{"compound": "AlH(CH3)2Cl adsorbed on η2-CuAl(001) terminated by Al and Cu (axes b < c < a)", "method": "RPBE//rev-vdW-DF2", "remark": "the same calculation in rev-vdW-DF2 missed its lab check", "formation energy relative to Al(s), CH4(g), HCl(g) and H2(g) [eV]": -0.80}
{"compound": "Zn_Al near the a-Al2O3/a-In3GaZn2O8 interface", "system": "z = 0.3 Å into a-In3GaZn2O8 (z = 0 at interface 1), bonding neighbors: 5 O", "method": "HSE06", "remark": "one site in one model; involves a charge at which the stack's own anions bond to each other; not converged with the cell's size; this method missed its lab check", "(+1/-1) charge transition level above the VBM of amorphous In3GaZn2O8 [eV]": 1.07, "(+1/-1) charge transition level below the CBM of amorphous In3GaZn2O8 [eV]": 1.20, "(+1/-1) charge transition level above the VBM of amorphous Al2O3 [eV]": 0.90, "(+1/-1) charge transition level below the CBM of amorphous Al2O3 [eV]": 4.54}
{"compound": "gas-phase reaction W(NH2)Cl4 + NH3 → W(NH2)2Cl3 + HCl", "method": "transition-state theory with Eckart tunneling on r2SCAN-D4//ωB97X-D3(BJ)", "remark": "the same calculation in ωB97M-V missed its lab check on rates; strong spin-orbit coupling is left out", "log₁₀[k∞(100 °C)/(cm³ molec⁻¹ s⁻¹)]": -17.3, "log₁₀[k∞(200 °C)/(cm³ molec⁻¹ s⁻¹)]": -16.5, "log₁₀[k∞(300 °C)/(cm³ molec⁻¹ s⁻¹)]": -16.0, "log₁₀[k∞(400 °C)/(cm³ molec⁻¹ s⁻¹)]": -15.5}
{"compound": "H_i at the Si3N4/Al0.25Ga0.75N interface for both polarities of Al0.25Ga0.75N", "system": "2.0 Å inside Al0.25Ga0.75N from interface 2, where its N face (000-1) meets Si3N4, charge +1 geometry bonded to 1 N, charge -1 geometry bonded to 3 Al", "method": "HISS", "remark": "one site in one model; the same calculation in HSE06 missed its lab check", "effective Hubbard correlation energy U of the defect at charge 0 [eV]": -2.96}